Simulation summary

formula	symmetry	system	theory	remark	surface energy [J/m2]	experiment
(001)-oriented perovskite LaO3Sc surface	-	8.5 Å film	PET-OMat-S+D3(BJ) (machine-learned potential)	-	1.4	-
(100)-oriented Ge2W surface	I4/mmm	8.4 Å film	PET-MAD-S 1.6 (machine-learned potential)	-	2.1	-
(11-20)-oriented GaIn2Sb3 surface	P3m1	9.0 Å film	r2SCAN	doubtful: it includes the strain energy of another functional's geometry	0.4	-
(100)-oriented As2GaIn2Sb surface	Imm2	4.3 Å film	vdW-DF2	doubtful: it includes the strain energy of another functional's geometry	0.3	-
(100)-oriented Ge2Pd2Sr surface	I4/mmm	8.7 Å film	PBEsol	-	1.0	-
(111)-oriented δ′-Al3Li surface	-	6.9 Å film	LDA (VWN)	doubtful: it includes the strain energy of another functional's geometry	0.9	-
VWGe2Si2	P4/mmm	(110) surface, 4.6 Å film	PET-OMAD-S (machine-learned potential)	-	1.8	-
(110)-oriented rock salt MgO surface	-	8.9 Å film	PBE	doubtful: it includes the strain energy of another functional's geometry	2.2	MgO (Fm-3m): mean surface energy = 1.2 J/m² (approximate experimental value)